[r2SCAN+D3(BJ)] C22F14 (C2/m): ΔE_f = -0.63 eV per atom
[HSE06] SrAu2O2 (I41/amd): ΔE_f = -1.11 eV per atom
[LDA] Si2H2Cl4 (P21/c) (remark: doubtful: it includes the strain energy of another functional's geometry): ΔE_f = -0.86 eV per atom
[PET-MAD-S 1.6 (machine-learned potential)] ZrTaGaC (P-3m1): ΔE_f = -0.72 eV per atom
[vdW-DF3-opt1] CsNa2As (R3m) (remark: doubtful: it includes the strain energy of another functional's geometry): ΔE_f = -0.40 eV per atom
[rVV10] C6H6N2O4S (Cc): ΔE_f = -0.29 eV per atom
[LDA] Hf2TiSe3Te3 (Cm) (remark: doubtful: it includes the strain energy of another functional's geometry): ΔE_f = -1.00 eV per atom
[MACE-MPA-0 (machine-learned potential)] CoPt3Ni2V3 (Imm2): ΔE_f = -0.02 eV per atom